{"compound": "bare W(110) against amorphous Si3N4 having 4.3 NH2 and 4.3 NH sites per nm²", "system": "initial uptake of triethylaluminium after the inhibitor aniline (100 Pa; a layer with a one-molecule gap in each cell wherever it stays), 10 Pa precursor partial pressure", "method": "transition-state theory on optB88-vdW//r²SCAN+rVV10 (no better than guessing on published processes)", "remark": "r2SCAN+rVV10 missed its lab check on sticking probabilities; first steps on ideal surfaces, not a film's selectivity; one patch of a glass that a learned potential made; the slab has a lower form; this approach missed its lab check on selectivity; uptake on W(110) may be too high", "log10 of the uptake rate on W(110) over that on Si3N4 (150 °C)": 0.0, "log10 of the uptake rate on W(110) over that on Si3N4 (250 °C)": 0.1, "log10 of the uptake rate on W(110) over that on Si3N4 (350 °C)": 0.6}